When orthorhombic CaRu₂PN in Cmcm is calculated with DFT (r2SCAN), the shortest Ru–N distance is 1.87 Å, the shortest Ru–P distance is 2.41 Å and the shortest Ca–N distance is 2.57 Å.